r²SCAN+SOC gives the (11-20) surface plane of VPdS2 (space group P-6m2) (9.2 Å film) (remark: doubtful: it includes the strain energy of another functional's geometry) a surface energy γ of 1.1 J/m^2. mBEEF predicts that a neutral Mn-on-Li antisite in LiMnPO5 (space group P-1) (32-atom cell) has a theoretical largest Eg near the Fermi energy of 0.725 eV and a theoretical energy separation between the highest filled and lowest empty states of 0.725 eV. hybrid DFT (HSE06) gives a N atom occupying an O lattice site (NO) (5-fold site) in alpha-sodium monouranate (3.12% N) a theoretical energy separation between the highest filled and lowest empty states of 1.942 eV, a cell spin magnetic moment of 1 μB and a largest atomic spin magnetic moment of 0.513 μB. DFT (r2SCAN) gives a neutral vacancy on the As sublattice (VAs) (site 2 of 2) in ordered GaAs0.75Sb0.25 (space group Pmm2) (32-atom cell) an average outward breathing displacement of the defect's nearest neighbours of -0.183 Å and a largest displacement of a host atom of 0.572 Å.